- monoclinic hafnium dioxide, Sn-Sr pair (Sn_{Hf}–Sr_{Hf}), charge -2, atom: Sr with 7 O at 2.29 to 2.49 Å, part of the defect: r2SCAN ΔSCF (remark: such values missed their lab check, which had only other elements) Sr 3d core-level binding energy shift relative to substitutional Sr on the Hf site in charge state -2 0.11 eV, initial-state Sr 3d binding-energy shift with respect to the Sr_Hf defect with charge -2 0.10 eV, final-state contribution to the Sr 3d core-level shift relative to Sr on the Hf site in charge state -2 0.01 eV
- GaP (gallium monophosphide), substitutional Cu impurity at the Ga site (Cu_{Ga}), charge q = 0, electron spin 1, symmetry ≈ C_3v: hybrid DFT (HSE06) (remark: sensitive to the k-mesh) total copper spin population 0.38 electrons, total gallium spin population 0.18 electrons, total phosphorus spin population 1.44 electrons
- RhSi (Pnma), Mo on Si's site, rich limits set by the pure elements or spontaneous vacancies, ignoring other compounds: optB86b-vdW on r2SCAN geometries (remark: not checked against measurements) Mo impurity formation energy in the Rh-rich limit, referenced to bulk Mo 1.85 eV, Mo impurity formation energy in the Si-rich limit, referenced to bulk Mo 3.42 eV
- adsorbed rhenium cluster of 5 atoms on single-layer MoTe₂, prior to any reaction with the substrate: rev-vdW-DF2 (remark: the same calculation in r2SCAN+rVV10 missed its lab check; rests on an intact structure that is metastable against reacting with the surface; the flat form isn't level) E_upright/heaped − E_flat -1.83 eV
- 4H-carborundum, Mg-Si pair (Mg_{Si}–Si_{C}), kk configuration on the C and Si sublattices, M = 2 μ_B (q = +2) and 1 μ_B (q = +1), metastable structure at q = +1: HISS (remark: one charge is never the lowest (negative U); it has rearranged away from the named sites; this method missed its lab check) transition level ε(+2/+1) measured from the VBM 2.37 eV, transition level ε(+2/+1) measured down from the CBM 1.31 eV
- m-zirconium oxide, La-Ti pair (La_{Zr}–Ti_{Zr}), charge -2, spin 1/2, about C1 symmetry, nucleus: Ti with 7 O at 1.92 to 2.66 Å, part of the defect and with the most spin: PBEsol on HSE06 geometries (remark: transition-metal guests' couplings missed their lab check; the orbital term is left out, and may be large) ⁴⁷Ti anisotropic hyperfine coupling b (A∥ = a + 2b) -13.8 MHz
- amorphous Si2N2O with 1.7 NH2, 3.4 OH and 3.4 NH per nm², etch step (*N)(*O)2Si(OH) + H2O(g) → (*O)2Si(OH)2 + *NH (H2O breaking the Si-N back bond), at the Si that starts bonded to O at 1.62, O at 1.63, O at 1.63 and N at 1.71 Å, whose 1.71 Å bond breaks, 1.18 nm² cell: rev-vdW-DF2//r2SCAN+rVV10 (remark: r2SCAN+rVV10 missed its lab check on barriers; a higher saddle may lie on the way; its edge-sharing tetrahedra may be unusually reactive; one patch of a glass that a learned potential made; one site of one small amorphous model; the surface is metastable, as it has a lower form) activation barrier relative to the adsorbed reactants 1.72 eV, barrier height relative to the separated reactants 0.77 eV, reverse barrier height 0.93 eV
- OH–Si(111) with one OH on every atop site, band of the O-H stretch of OH bonded to Hf and Si (2 modes per cell) at the reacting site after the step O-H* + HfCl4 → O-HfCl3* + HCl, cell covering 1.2 square nanometres: rev-vdW-DF2 (remark: not checked against measurements; an idealized termination; the product may have lower forms) absolute IR intensity A per cell (E-field perpendicular to the surface) 30 km/mol